First-principles data

According to PBE, the orthorhombic MnCoSi (100) surface (5.7 Å film) has a mean distance to the nearest neighbour of 2.301 Å, a distance between the film's outermost nuclei of 4.935 Å and a shortest distance between two atoms of 2.197 Å.